Task: estimate the rev-vdW-DF2 result for a neutral Se-site vacancy (next to 2 Cd, 1 Hg and 1 Zn) in CdHgZn2Se4 (space group Pm) (32-atom cell).
Answer: calculated largest energy gap near the Fermi level 0.958 eV and calculated energy of the lowest unoccupied state relative to the highest occupied state 0.958 eV

Q: What does DFT-r2SCAN give for LiAgAl2S4 (space group I-4)?
A: The heat of formation is -1.22 eV per atom.

Task: estimate the HSE12 result for the (100) surface of wurtzite-derived Mg2SbN3 (space group Cmc21) (10.3 Å film).
Answer: calculated band gap 3.12 eV

Task: estimate the DFT-HSE06 result for Sc4IrCu2In (space group C2/m).
Answer: calculated band gap 0.00 eV

Task: estimate the MACE-MPA-0 (machine-learned potential) result for Zn4Ga6AlIn5 (space group C2/m).
Answer: atomic volume 20.5 Å³/atom

Q: What does DFT-HSE06 give for a Sb substitutional on As in Rb2SrCaAs2 (space group P-4m2) (1 in 8) (remark: doubtful: it includes the strain energy of another functional's geometry)?
A: The ΔE_sub is 0.11 eV.

Task: estimate the DFT-r2SCAN result for NbSi2C3(010) (space group Imm2) (9.7 Å film).
Answer: E_vac − EF 5.51 eV

Task: estimate the BEEF-vdW result for MgMnZn6(010) (space group Amm2) (12.4 Å film).
Answer: DOS within ~0.2 eV of EF 0.464 states/eV per atom, spin polarisation of the electronic states near the Fermi level -22.37 % and maximum local spin moment 2.908 μ_B